DFT results

- θ-CuAl2(001)/WC-type TaN(0001) coincidence interface with Al and Ta terminations respectively, Si on an Al site, one solute atom per 1.08 nm², matched at 3:15 surface cells, rotated by 15°, TaN strained by 0.1% and -3.7%: RPBE (remark: the same calculation in r2SCAN missed its lab check; an idealized interface, with no sites tried inside the TaN; may depend strongly on the coverage; the conductor would break within itself first; the fracture surfaces are metastable) Rice-Wang change in the work of separation per solute atom (negative if embrittling) (solute on the CuAl2 fracture surface) -0.12 eV
- Ge at the Σ13 (320)[001] STGB in fcc Cu, one solute atom per 0.69 nm²: r2SCAN meta-GGA (remark: only its sign was checked against measurements) Rice-Wang change in the work of separation per solute atom (negative if embrittling) (solute left where the cleavage finds it) -0.62 eV, change in the work of separation per area (solute left where the cleavage finds it) -0.14 J/m²
- molybdenum at the Σ9 (114)[1-10] symmetric tilt grain boundary in fcc iridium, one solute atom per 1.25 nm²: DFT (PBEsol) (remark: only its sign in r2SCAN was checked against measurements; the parted cell's thin grains changed as it relaxed) Rice-Wang change in the work of separation per solute atom (negative if embrittling) (solute at its most stable site on either fracture surface) 0.06 eV
- Ca at a Σ3(110) twist GB in bcc Mo, one solute atom per 0.84 nm²: r2SCAN meta-GGA (remark: only its sign was checked against measurements) Rice-Wang change in the work of separation per solute atom (negative if embrittling) (solute at its most stable site on either fracture surface) -3.83 eV, change in the work of separation per area (solute at its most stable site on either fracture surface) -0.73 J/m²
- Hf at the coincidence interface of Ru(0001) with β-Si3N4(0001), one solute atom per 1.58 nm², matched at 25:3 surface cells, rotated by 30°, Si3N4 strained by 2.6% and 2.6%: DFT (PBEsol) (remark: the same calculation in r2SCAN missed its lab check; an idealized interface, with no sites tried inside the Si3N4; the fracture surfaces are metastable; includes a transfer of charge that parted faces wouldn't have) Rice-Wang change in the work of separation per solute atom (negative if embrittling) (solute on the Si3N4 fracture surface) 0.11 eV
- Si substituting for Ti at the Σ5 (310)[001] symmetric tilt grain boundary in rock-salt TiN, one solute atom per 0.57 nm²: RPBE (remark: not checked against measurements) Rice-Wang change in the work of separation per solute atom (negative if embrittling) (solute at its most stable site on either fracture surface) -0.77 eV
- Ag at the coincidence interface of Ru(0001) with Ti-terminated TiN(111), one solute atom per 1.01 nm², matched at 16:13 surface cells, rotated by 13.9°, TiN strained by 0.3% and 0.3%: RPBE (remark: the same calculation in r2SCAN missed its lab check; an idealized interface, with no sites tried inside the TiN; the conductor would break within itself first) Rice-Wang change in the work of separation per solute atom (negative if embrittling) (solute on the Ru fracture surface) -1.40 eV
- interfacial Si at coincident Rh(111)/TiN(001), one solute atom per 1.00 nm², matched at 16:11 surface cells, rotated by 4.3°, TiN strained by 2.4% and -0.8%: r2SCAN meta-GGA (remark: this method missed its lab check; an idealized interface, with no sites tried inside the TiN; the host has moments that may be an artifact) Rice-Wang change in the work of separation per solute atom (negative if embrittling) (solute on the TiN fracture surface) 2.39 eV, change in the work of separation per area (solute on the TiN fracture surface) 0.38 J/m²
- substitutional Mg on the Si site at the Si-terminated CoSi2(111)/N-terminated WC-type TaN(0001) coincidence interface, one solute atom per 0.86 nm², matched at 7:12 surface cells, rotated by 10.9°, TaN strained by -2.2% and -2.2%: r2SCAN meta-GGA (remark: this method missed its lab check; an idealized interface, with no sites tried inside the TaN; a lower structure may exist; the clean interface may be only metastable; the conductor would break within itself first; the fracture surfaces are metastable) Rice-Wang change in the work of separation per solute atom (negative if embrittling) (solute on the CoSi2 fracture surface) 0.29 eV, change in the work of separation per area (solute on the CoSi2 fracture surface) 0.05 J/m²
- Mo_Cu at the (211) twin boundary in θ-CuAl2, one solute atom per 0.74 nm²: r2SCAN meta-GGA (remark: not checked against measurements; may depend strongly on the coverage) Rice-Wang change in the work of separation per solute atom (negative if embrittling) (solute at its most stable site on either fracture surface) 0.07 eV, change in the work of separation per area (solute at its most stable site on either fracture surface) 0.02 J/m², free-surface segregation energy from a substitutional site in bulk CuAl2 (negative if bound) (solute at its most stable site on either fracture surface) -0.72 eV
- Zn-segregated Ru(0001)/α-quartz SiO2(0001) coincidence interface, O-terminated, one solute atom per 0.82 nm², matched at 13:4 surface cells, rotated by 13.9°, SiO2 strained by -0.9% and -0.9%: RPBE (remark: the same calculation in r2SCAN missed its lab check; an idealized interface, with no sites tried inside the SiO2; may depend strongly on the coverage; the fracture surfaces are metastable; the bare oxygen-rich face may have a lower form) Rice-Wang change in the work of separation per solute atom (negative if embrittling) (solute on the Ru fracture surface) -0.62 eV
- S segregated to the coincidence interface between Ru(0001) and N-terminated TaN(0001) in the WC structure, one solute atom per 1.01 nm², matched at 16:13 surface cells, rotated by 13.9°, TaN strained by 2.2% and 2.2%: RPBE (remark: the same calculation in r2SCAN missed its lab check; an idealized interface, with no sites tried inside the TaN; the fracture surfaces are metastable) Rice-Wang change in the work of separation per solute atom (negative if embrittling) (solute on the Ru fracture surface) -2.54 eV
- Si-site W at the commensurate tetragonal MoSi2(110)/TiN(111) heterointerface, Ti-terminated on the TiN side, one solute atom per 0.71 nm², matched at 4:9 surface cells, rotated by 0.1°, TiN strained by 0.9% and 0.6%: RPBE (remark: the same calculation in r2SCAN missed its lab check; an idealized interface, with no sites tried inside the TiN; the conductor would break within itself first) Rice-Wang change in the work of separation per solute atom (negative if embrittling) (solute on the MoSi2 fracture surface) -0.67 eV
- Al at a Mo site of the coincidence interface joining the (110) face of tetragonal MoSi2 to the (110) face of bcc Ta, one solute atom per 1.06 nm², matched at 3:7 surface cells, rotated by 24.7°, Ta strained by 1.4% and -3.1%: RPBE (remark: the same calculation in r2SCAN missed its lab check; an idealized interface, with no sites tried inside the Ta; the conductor would break within itself first) Rice-Wang change in the work of separation per solute atom (negative if embrittling) (solute on the Ta fracture surface) -0.35 eV
- H solute at the Σ9(221)[1-10] STGB in bcc W, one solute atom per 0.90 nm²: r2SCAN meta-GGA (remark: only its sign was checked against measurements) Rice-Wang change in the work of separation per solute atom (negative if embrittling) (solute left where the cleavage finds it) -0.68 eV, change in the work of separation per area (solute left where the cleavage finds it) -0.12 J/m²
- interfacial Mg in the Mo(110)/N-TaN(0001) coincidence interface (N-terminated TaN, WC structure type), one solute atom per 1.05 nm², matched at 15:14 surface cells, rotated by 0.4°, TaN strained by 1.4% and -0.7%: r2SCAN meta-GGA (remark: this method missed its lab check; an idealized interface, with no sites tried inside the TaN; the fracture surfaces are metastable) Rice-Wang change in the work of separation per solute atom (negative if embrittling) (solute on the TaN fracture surface) -2.08 eV, change in the work of separation per area (solute on the TaN fracture surface) -0.32 J/m²
- WSi2 (C11b), (114)[1-10] symmetric tilt GB, Ru on Si site, one solute atom per 0.82 nm²: RPBE (remark: not checked against measurements; the fracture surfaces are metastable) Rice-Wang change in the work of separation per solute atom (negative if embrittling) (solute at its most stable site on either fracture surface) 1.06 eV
- Si substituting for Ru at the coincidence interface of RuAl(110) with Ta-terminated WC-type TaN(0001), one solute atom per 1.51 nm², matched at 6:10 surface cells, rotated by 24.7°, TaN strained by 1.6% and -0.5%: RPBE (remark: the same calculation in r2SCAN missed its lab check; an idealized interface, with no sites tried inside the TaN; a lower, rearranged form isn't counted; the conductor would break within itself first) Rice-Wang change in the work of separation per solute atom (negative if embrittling) (solute on the TaN fracture surface) -0.61 eV
- Ru substituting for Si at the Σ11 (113)[1-10] symmetric tilt grain boundary in fluorite NiSi2, one solute atom per 0.72 nm²: r2SCAN meta-GGA (remark: not checked against measurements; the cut leaves faces that lie above the crystal's plain ones) Rice-Wang change in the work of separation per solute atom (negative if embrittling) (solute at its most stable site on either fracture surface) 1.02 eV, change in the work of separation per area (solute at its most stable site on either fracture surface) 0.23 J/m², free-surface segregation energy from a substitutional site in bulk NiSi2 (negative if bound) (solute at its most stable site on either fracture surface) 0.21 eV
- As substituting for Si at the metastable form of the coincidence interface of Si-terminated NiSi2(111) with N-terminated TiN(111), one solute atom per 0.88 nm², matched at 7:12 surface cells, rotated by 10.9°, TiN strained by -2.8% and -2.8%: RPBE (remark: the same calculation in r2SCAN missed its lab check; an idealized interface, with no sites tried inside the TiN; the clean interface may be only metastable; the fracture surfaces are metastable; the conductor would break within itself first) Rice-Wang change in the work of separation per solute atom (negative if embrittling) (solute on the NiSi2 fracture surface) -1.35 eV
- Ga at the Cu/SiO2 coincidence phase boundary, (111) plane of Cu against the O-terminated (0001) plane of α-quartz SiO2, one solute atom per 0.66 nm², matched at 4:1 surface cells, rotated by 0°, SiO2 strained by 2.8% and 2.8%: RPBE (remark: the same calculation in r2SCAN missed its lab check; an idealized interface, with no sites tried inside the SiO2; the conductor would break within itself first; the bare oxygen-rich face may have a lower form) Rice-Wang change in the work of separation per solute atom (negative if embrittling) (solute on the Cu fracture surface) 0.09 eV
- Ti substituting for Si at the coincidence interface of Si-terminated CoSi2(111) with Ti(0001), one solute atom per 0.86 nm², matched at 7:12 surface cells, rotated by 10.9°, Ti strained by -2.2% and -2.2%: r2SCAN meta-GGA (remark: this method missed its lab check; an idealized interface, with no sites tried inside the Ti; the partner has distorted; the fracture surfaces are metastable; the host has moments that may be an artifact; the interface was relaxed in a higher electronic state; the conductor would break within itself first) Rice-Wang change in the work of separation per solute atom (negative if embrittling) (solute on the CoSi2 fracture surface) 0.18 eV, change in the work of separation per area (solute on the CoSi2 fracture surface) 0.03 J/m²
- interstitial F at the coincidence interface of Si-terminated NiSi2(111) with Ta-terminated WC-type TaN(0001), one solute atom per 0.88 nm², matched at 7:12 surface cells, rotated by 10.9°, TaN strained by -1% and -1%: RPBE (remark: the same calculation in r2SCAN missed its lab check; an idealized interface, with no sites tried inside the TaN; the conductor would break within itself first) Rice-Wang change in the work of separation per solute atom (negative if embrittling) (solute on the NiSi2 fracture surface) -2.24 eV
- Al at the coincidence interface of Ir(111) with TiN(001), one solute atom per 1.02 nm², matched at 16:11 surface cells, rotated by 4.3°, TiN strained by 3.6% and 0.3%: r2SCAN meta-GGA (remark: this method missed its lab check; an idealized interface, with no sites tried inside the TiN) Rice-Wang change in the work of separation per solute atom (negative if embrittling) (solute on the Ir fracture surface) -0.29 eV, change in the work of separation per area (solute on the Ir fracture surface) -0.05 J/m²